DFT results

Calculations on CuMnO2 [C2/m, No. 12] (shear strain of +5.4% between the [001] and [010] directions) with MACE-MPA-0 (machine-learned potential) (remark: not the ground state) yield an E_strain of 2.599 meV per atom and a shear stress σs of 1.306 GPa.

With PBE+D3, we obtain for GaIn3P4 [P-4m2, No. 115] (under biaxial strain of -1.6% in the (001) plane) an E_strain of 4.063 meV per atom and an average in-plane normal stress (+ tensile, − compressive) of -1.578 GPa.

Calculations on anatase-type ZrO2 [I41/amd] (+2% biaxial strain in the (001) plane) with BLYP yield an E_strain of 8.691 meV per atom and an average in-plane normal stress (+ tensile, − compressive) of 4.638 GPa.

With PET-MAD-S 1.6 (machine-learned potential), we obtain for GaAl4Sb5 [Imm2] (+1.5% biaxial strain in the (100) plane) an E_strain of 4.168 meV per atom and an average in-plane normal stress (+ tensile, − compressive) of 1.498 GPa.

With CHGNet 0.3.0 (machine-learned potential), we obtain for NaMnVF6 [P42nm] (+1% biaxial strain in the (001) plane) an E_strain of 0.601 meV per atom and an average in-plane normal stress (+ tensile, − compressive) of 0.652 GPa.

With MACE-MPA-0 (machine-learned potential), we obtain for NaCl-type lithium hydride (under biaxial strain of -1% in the (001) plane) an E_strain of 0.499 meV per atom and an average in-plane normal stress (+ tensile, − compressive) of -1.036 GPa.

Calculations on FSbSe2Sr [P4/nmm, No. 129] (under biaxial strain of +2.4% in the (001) plane) with PBE+D3(BJ) yield an E_strain of 9.093 meV per atom and an average in-plane normal stress (+ tensile, − compressive) of 2.495 GPa.

Calculations on N5Nb4 [I4/m, No. 87] (under biaxial strain of -4.5% in the (100) plane) with PET-MAD-S 1.6 (machine-learned potential) yield an E_strain of 87.17 meV per atom and an average in-plane normal stress (+ tensile, − compressive) of -30.13 GPa.

With PET-MAD-S 1.6 (machine-learned potential), we obtain for SnSi2CGe2 [Cm] (+2.4% biaxial strain in the (001) plane, other dimensions held) an E_strain of 13.70 meV per atom and an average in-plane normal stress (+ tensile, − compressive) of 4.565 GPa.

With DFT-PBEsol, we obtain for LuScSi2O7 [C2] (+1.6% biaxial strain in the (010) plane) an E_strain of 4.847 meV per atom and an average in-plane normal stress (+ tensile, − compressive) of 4.295 GPa.

With DFT-PBE, we obtain for cubic potassium niobium oxide (under biaxial strain of +1% in the (001) plane) an E_strain of 3.382 meV per atom and an average in-plane normal stress (+ tensile, − compressive) of 4.044 GPa.

With DFT (LDA), we obtain for VFe2Al [Fm-3m] (+2% biaxial strain in the (110) plane) an E_strain of 12.66 meV per atom and an average in-plane normal stress (+ tensile, − compressive) of 8.919 GPa.

Calculations on Nb2P5 [Pnma, No. 62] (under biaxial strain of -1% in the (001) plane) with SevenNet-0 (machine-learned potential) yield an E_strain of 1.949 meV per atom and an average in-plane normal stress (+ tensile, − compressive) of -2.035 GPa.

With MACE-MPA-0 (machine-learned potential), we obtain for stannite Cu2HgSiTe4 [I-42m] (+1.5% uniaxial strain along [110]) an E_strain of 1.014 meV per atom and a uniaxial tensile stress (negative in compression) of 0.755 GPa.

Calculations on GeSi3O8 [C2/m] (-0.8% biaxial strain in the (001) plane) with SevenNet-0 (machine-learned potential) yield an E_strain of 1.698 meV per atom and an average in-plane normal stress (+ tensile, − compressive) of -4.028 GPa.

Calculations on aluminium oxide (Al2O3) [R-3, No. 148] (under biaxial strain of -3% in the (0001) plane) with DFT-PBEsol yield an E_strain of 28.64 meV per atom and an average in-plane normal stress (+ tensile, − compressive) of -17.70 GPa.

With DFT-PBEsol, we obtain for CMg3Te [Pm-3m, No. 221] (under biaxial strain of -2.4% in the (001) plane) an E_strain of 10.13 meV per atom and an average in-plane normal stress (+ tensile, − compressive) of -3.950 GPa.

Calculations on Sn3Ge [C2/c] (-3.6% biaxial strain in the (001) plane, other dimensions held) with DFT-PBEsol (remark: doubtful) yield an E_strain of 30.43 meV per atom.

Calculations on LiTl3Ga3Bi [P4mm] (+2.4% shear strain between [110] and [001]) with DFT-PBEsol yield an E_strain of 0.513 meV per atom and a shear stress σs of 0.338 GPa.

With DFT-PBEsol, we obtain for a sheet of In3GaTe2Se2 (-2% uniaxial strain in its plane, at right angles to a shortest lattice vector) an E_strain of 2.403 meV per atom and a uniaxial stress as force per unit width (positive for tension) of -0.945 N/m.

With CHGNet 0.3.0 (machine-learned potential), we obtain for spinel CuRh2Se4 (under biaxial strain of +0.5% in the (110) plane) an E_strain of 0.131 meV per atom and an average in-plane normal stress (+ tensile, − compressive) of 0.204 GPa.

With BLYP, we obtain for Ti2TaNbSi2Ge2 [Pmm2] (+2% biaxial strain in the (010) plane) (remark: doubtful: it includes the strain energy of another functional's geometry) an E_strain of 0.289 meV per atom.

Calculations on CdMgO4Zn2 [Amm2, No. 38] (ε_[010] = +0.8%, uniaxial) with PET-OMat-S (machine-learned potential) yield an E_strain of 0.274 meV per atom and a uniaxial tensile stress (negative in compression) of 0.777 GPa.

Calculations on Cd4S4SeZn [Cm, No. 8] (+2.4% [010] uniaxial strain, lateral dimensions fixed) with DFT-PBEsol yield an E_strain of 3.545 meV per atom and a uniaxial tensile stress (negative in compression) of 2.148 GPa.